First-principles data

r2SCAN ΔSCF on r2SCAN+rVV10 geometries run on bare Rh(111) surface, surface Rh atom (bonded to 9 Rh, and to Cl and Si of the adsorbate; 0.1 Å above the adsorbate-free surface's top heavy atom; one of 2 alike) beside reacted Si2Cl6 (split into 2 × Cl2Si (on Rh) and 2 × Cl (on Rh)), coverage 1.01 × 10¹⁴ cm⁻² (remark: its lab check passed, but had no case like this; other products may be lower) finished: Rh 3d5/2 binding energy (referenced to the Fermi level, calibrated to one measured line) = 306.89 eV, XPS chemical shift of Rh 3d5/2 from the substrate component = -0.33 eV, Rh 3d5/2 XPS shift due to initial-state effects, measured from the substrate's own peak = -0.39 eV, core-hole screening contribution to the Rh 3d5/2 BE shift relative to the substrate signal = 0.06 eV